## cubic dititanium carbide
optB88-vdW//rev-vdW-DF2 results
remark: not checked against measurements
Gibbs free energy of formation at 200 °C (harmonic approximation): -0.686 eV/atom
Gibbs free energy of formation at 300 °C (harmonic approximation): -0.681 eV/atom
Gibbs free energy of formation at 400 °C (harmonic approximation): -0.676 eV/atom

## monoclinic ordered Hf₀.₅Zr₀.₅O₂ [Pc, No. 7], substitutional La impurity at the Zr site, polar orthorhombic phase, Hf and Zr in alternate (001) planes, charge 0, spin 1/2, about C1 symmetry, nucleus: O with 1 Hf at 2.08 Å, 1 O at 2.08 Å, 1 Zr at 2.12 Å and 1 La at 2.32 Å, with the most spin
HSE results
remark: a lower, rearranged state exists
smallest-magnitude principal value of the ¹⁷O hyperfine tensor: 26.9 MHz
intermediate-magnitude principal value of the ¹⁷O hyperfine tensor: 27.7 MHz
¹⁷O HFC principal value Aii (greatest in magnitude): -234 MHz
core-polarisation term of the isotropic ¹⁷O HFCC: 74.8 MHz